Calculated properties

Q: What does ωB97M-V//ωB97X-D3(BJ) give for the gas-phase dissociation Ir(C5Me5)(cod)⁺ → Ir(C5Me5)⁺ + cod (cod: 1,5-cyclooctadiene) (remark: not checked against measurements)?
A: The ΔE of dissociation at 0 K is 4.65 eV.

Task: estimate the ωB97M-V//ωB97X-D3(BJ) result for the gas-phase dissociation GaMe(SMe)⁻ → Ga(SMe)⁻ + CH3 (remark: not checked against measurements).
Answer: ΔE of dissociation at 0 K 2.54 eV

Task: estimate the ωB97M-V//ωB97X-D3(BJ) result for the SiHBr⁻ + Cl dissociation channel of isolated SiHClBr⁻ (remark: not checked against measurements).
Answer: ΔE of dissociation at 0 K 4.58 eV

Task: estimate the ωB97M-V//ωB97X-D3(BJ) result for the gas-phase dissociation GaCl2(StBu)⁺ → GaCl2⁺ + StBu (remark: not checked against measurements).
Answer: ΔE of dissociation at 0 K 2.40 eV

Q: What does ωB97M-V//ωB97X-D3(BJ) give for the gas-phase dissociation CHF2CH2⁺ (rearranged) → CHF2⁺ + CH2 (parent molecule: 2,2-difluoroethyl radical) (remark: not checked against measurements)?
A: The ΔE of dissociation at 0 K is 5.56 eV.

Q: What does ωB97M-V//ωB97X-D3(BJ) give for the gas-phase dissociation MoF2Cl4⁺ → MoFCl4⁺ + F (remark: not checked against measurements)?
A: The ΔE of dissociation at 0 K is 1.93 eV.

Task: estimate the ωB97M-V//ωB97X-D3(BJ) result for H⁺ loss from the rearranged gas-phase RuH2(PF3)2⁺ ion to give RuH(PF3)2 (remark: not checked against measurements).
Answer: ΔE of dissociation at 0 K 8.28 eV

Q: What does ωB97M-V//ωB97X-D3(BJ) give for the reaction SiHCl3⁺(g) → SiHCl2(g) + Cl⁺(g) (remark: not checked against measurements)?
A: The ΔE of dissociation at 0 K is 6.47 eV.

Q: What does ωB97M-V//ωB97X-D3(BJ) give for the Ru(CO)2 + CO⁺ product channel in the gas-phase dissociation of Ru(CO)3⁺ (remark: not checked against measurements; unsure, as CCSD(T) disagrees)?
A: The ΔE of dissociation at 0 K is 8.59 eV.

Task: estimate the ωB97M-V//ωB97X-D3(BJ) result for the gas-phase dissociation Zr(NMe2)⁺ (rearranged) → Zr + NMe2⁺ (remark: not checked against measurements; an atom's spin-orbit lowering may be too small; a ground state's spin is unsure; the ion is taken intact, though it has a lower isomer).
Answer: ΔE of dissociation at 0 K 6.50 eV

Q: What does ωB97M-V//ωB97X-D3(BJ) give for removal of one neutral fluorine atom from SnF2I⁺ in vacuum to leave SnFI⁺ (remark: not checked against measurements)?
A: The ΔE of dissociation at 0 K is 3.12 eV.

Task: estimate the ωB97M-V//ωB97X-D3(BJ) result for the gas-phase dissociation Ru(allyl)Cl(CO)3⁻ (rearranged) → RuCl(CO)3 + allyl⁻ (remark: not checked against measurements).
Answer: ΔE of dissociation at 0 K 3.12 eV

Task: estimate the ωB97M-V//ωB97X-D3(BJ) result for the gas-phase dissociation BMe2(OiPr)⁺ → BMe(OiPr) + CH3⁺ (remark: not checked against measurements).
Answer: ΔE of dissociation at 0 K 4.80 eV

Task: estimate the ωB97M-V//ωB97X-D3(BJ) result for the gas-phase dissociation SbMe2(NCO)⁻ → SbMe(NCO) + CH3⁻ (remark: not checked against measurements).
Answer: ΔE of dissociation at 0 K 3.01 eV

Q: What does ωB97M-V//ωB97X-D3(BJ) give for the O⁻ + Ru(O)H dissociation channel of isolated RuO2H⁻ (remark: not checked against measurements; unsure, as CCSD(T) disagrees)?
A: The ΔE of dissociation at 0 K is 6.39 eV.

Q: What does ωB97M-V//ωB97X-D3(BJ) give for the gas-phase dissociation iPrCpH⁺ → C7H9⁺ (SMILES C[CH]C1=CC=CC1) + CH3 (parent molecule: 1-isopropylcyclopentadiene) (remark: not checked against measurements)?
A: The ΔE of dissociation at 0 K is 1.66 eV.

Task: estimate the ωB97M-V//ωB97X-D3(BJ) result for the gas-phase dissociation LaH(OMe)2⁻ → La(OMe)2⁻ + H (remark: not checked against measurements).
Answer: ΔE of dissociation at 0 K 2.66 eV

Task: estimate the ωB97M-V//ωB97X-D3(BJ) result for the gas-phase reaction Mg(CF3)Cl⁻ → MgCl + CF3⁻ (remark: not checked against measurements).
Answer: ΔE of dissociation at 0 K 2.18 eV

Q: What does ωB97M-V//ωB97X-D3(BJ) give for the gas-phase dissociation CF3CH2CHF2⁻ (rearranged) → CF3CH2CHF⁻ + F (parent molecule: 1,1,1,3,3-pentafluoropropane) (remark: not checked against measurements; the ion is at best metastable)?
A: The ΔE of dissociation at 0 K is 3.88 eV.

Task: estimate the ωB97M-V//ωB97X-D3(BJ) result for the gas-phase dissociation SiH2(NHMe2)⁺ → SiH(NHMe2)⁺ + H (remark: not checked against measurements).
Answer: ΔE of dissociation at 0 K 2.48 eV

Q: What does ωB97M-V//ωB97X-D3(BJ) give for elimination of neutral CF3 from gaseous CF3OCF3⁻ (a loosely bound anionic complex) to form CF3O⁻ (parent molecule: bis(trifluoromethyl) ether) (remark: not checked against measurements)?
A: The ΔE of dissociation at 0 K is 0.29 eV.

Task: estimate the ωB97M-V//ωB97X-D3(BJ) result for the gas-phase dissociation B(vinyl)Cl2⁺ → B(vinyl)Cl + Cl⁺ (remark: not checked against measurements).
Answer: ΔE of dissociation at 0 K 8.17 eV

Q: What does ωB97M-V//ωB97X-D3(BJ) give for the gas-phase dissociation AcOnBu⁻ (in loosely held pieces) → CH3C(O)OCH2⁻ + nPr (parent molecule: butyl acetate) (remark: not checked against measurements; the ion is at best metastable)?
A: The ΔE of dissociation at 0 K is 2.96 eV.

Task: estimate the ωB97M-V//ωB97X-D3(BJ) result for NC4H8 elimination from gaseous InCl2(NC4H8)⁺ yielding InCl2⁺ (ligand: pyrrolidino) (remark: not checked against measurements; the ion is at best metastable).
Answer: ΔE of dissociation at 0 K 2.69 eV

Q: What does ωB97M-V//ωB97X-D3(BJ) give for the gas-phase dissociation GeMeF3⁺ → GeF3⁺ + CH3 (remark: not checked against measurements)?
A: The ΔE of dissociation at 0 K is 1.83 eV.

Q: What does ωB97M-V//ωB97X-D3(BJ) give for the gas-phase dissociation Sb(SH)⁻ → Sb + SH⁻ (remark: not checked against measurements)?
A: The ΔE of dissociation at 0 K is 1.58 eV.

Task: estimate the ωB97M-V//ωB97X-D3(BJ) result for the gas-phase dissociation GeMe3(StBu)⁺ → GeMe3 + StBu⁺ (rearranged) (remark: not checked against measurements).
Answer: ΔE of dissociation at 0 K 1.72 eV

Q: What does ωB97M-V//ωB97X-D3(BJ) give for the gas-phase dissociation Ir(hfac)⁺ → Ir + hfac⁺ (rearranged) (hfac: hexafluoroacetylacetonato) (remark: not checked against measurements; includes a large, rough spin-orbit shift)?
A: The ΔE of dissociation at 0 K is 5.53 eV.

Q: What does ωB97M-V//ωB97X-D3(BJ) give for the OsO⁻ + F dissociation channel of isolated OsOF⁻ (remark: not checked against measurements)?
A: The ΔE of dissociation at 0 K is 6.05 eV.

Task: estimate the ωB97M-V//ωB97X-D3(BJ) result for the gas-phase dissociation GeH2Et⁻ → GeH2 + C2H5⁻ (remark: not checked against measurements).
Answer: ΔE of dissociation at 0 K 3.65 eV

Q: What does ωB97M-V//ωB97X-D3(BJ) give for the gas-phase dissociation LaH(vinyl)2⁺ (rearranged) → La(vinyl)2 + H⁺ (remark: not checked against measurements)?
A: The ΔE of dissociation at 0 K is 11.48 eV.

Task: estimate the ωB97M-V//ωB97X-D3(BJ) result for the gas-phase dissociation ZnCpMe⁺ (rearranged) → ZnMe⁺ + Cp (remark: not checked against measurements).
Answer: ΔE of dissociation at 0 K 2.18 eV